Calculated properties

formula & system & method & z(173.52 fs) − z(0) for Ge(SH) [Å] & z(219.72 fs) − z(0) for Ge(SH) [Å] \\
\hline
Ge(100)-(2×1), with one SH and one H on each dimer, and every SH on the same side of the row & recoil ejection of Ge(SH) from the surface, Ge(SH) with 3 Ge-Ge bonds to the surface given 6.926 eV of translational energy straight out along the normal, its Ge starting 2.38 Å under the highest atom, single run in a 1.28 nm² cell at 0 K & r2SCAN molecular dynamics & 3.52 & 4.01 \\